rhombohedral LaZnAsN (11-20) (#160), 5.9 Å thick layer; r2SCAN meta-GGA; mean NN distance: 2.108 Å; separation of the film's two opposite outermost atomic planes: 4.010 Å; shortest interatomic distance: 1.858 Å
tetragonal MgPdGa (100) (#107), 8.1 Å thick layer; HSE06 hybrid DFT; electronic DOS in a window of about ±0.2 eV centered on the Fermi energy: 0.237 states/eV per atom
tetragonal Y2ScAu2 (101) (#127), 11.8 Å thick layer; BLYP (remark: doubtful: it includes the strain energy of another functional's geometry); surface energy: 1.03 J m-2
TiReMoS3Se3 (Cm); rVV10; electronic DOS in a window of about ±0.4 eV centered on the Fermi energy: 0.202 states/eV per atom; ΔE_mix vs. Cm TiMo2S3Se3 and Cm TiRe2S3Se3: -27.52 meV per atom
tetragonal Ti2CO (110) (#141), 4.5 Å thick layer; DFT (PBEsol); surface energy: 2.99 J m-2
tetragonal CaZn4Si3 (#123), neutral V_Zn defect, relative to the pure elements, supercell of 32 atoms; r2SCAN+rVV10; E_form: 0.44 eV
TaRuCu3Pt (R3m); MACE-MPA-0 (machine-learned potential); mean atomic volume: 13.6 Å³ per atom
triclinic Sr3Ga3N5 (#2), O_N defect (site 2 of 5), on 1 of 20 sublattice sites; r2SCAN meta-GGA; computed width of the largest electronic gap close to EF: 1.733 eV; computed energy gap between occupied and unoccupied states: 0.000 eV
orthorhombic cesium lead tribromide (#63), Se_Br defect (4-fold site), on 1 of 18 sublattice sites; r2SCAN meta-GGA; lattice parameter along the a axis: 4.517 Å; length of lattice vector b: 14.99 Å; unit cell dimension c: 11.36 Å; average bond length at the dopant site (2 nearest neighbors): 2.755 Å; relative variation of the volume per atom: -1.156 %
triclinic Pb3CdSn3Te7 (#1), neutral Te_Sn defect (site 3 of 3), 28-atom simulation cell; SOGGA; computed width of the largest electronic gap close to EF: 0.232 eV; computed energy gap between occupied and unoccupied states: 0.232 eV
monoclinic Pb3Zn2S2Te3 (#8); DFT (PBEsol); Debye temperature from elastic constants: 134.8 K; orientationally averaged effective hole mass (harmonic average): 0.527 m_e
tetragonal RuIr4Co3 (#123); DFT (PBEsol); shear sound speed (polycrystalline): 3.406 km s⁻¹; Debye temperature from elastic constants: 483.5 K